Computed values

tetragonal V4Fe5Al (P4/mmm), (110)-oriented surface, thickness t = 4.0 Å | PBEsol (remark: doubtful) | E_vac − EF: 4.7 eV
tetragonal V4CrIr5 (P4/mmm), (110)-oriented surface, thickness t = 7.6 Å | r2SCAN | average nearest-neighbour interatomic distance: 2.537 angstrom | film thickness t from the outermost nuclear positions: 5.732 angstrom | minimum nearest-neighbour distance: 2.382 angstrom
bcc V, Co substitutional, x_Co = 12.5% | PBEsol+DMFT | maximum dynamically screened moment of a d shell in the paramagnetic state: 0.258 μ_B | instantaneous d-shell moment (maximum over sites): 1.908 μ_B
CaSbO4 (P-1) | HSE06 | calculated Eg^dir: 4.543 eV
trigonal Mg3RhPt2 (P-3m1), (10-10)-oriented surface, thickness t = 3.8 Å | LDA | E_vac − EF: 3.7 eV
TiCo4Al5 (P4/mmm) | HSE06 | DOS within ~0.4 eV of EF: 0.247 states/eV per atom
tetragonal Sr2Pd3CuSb4 (P-4m2), Bi incorporated on the Sb sublattice (site 3 of 3), 1 out of 16 | BEEF-vdW (remark: doubtful: it includes the strain energy of another functional's geometry) | substitution energy: 0.5 eV
tetragonal SrRhGe3 (I4mm), (100)-oriented surface, thickness t = 8.8 Å | MGGAC | DOS within ~0.2 eV of EF: 0.520 states/eV per atom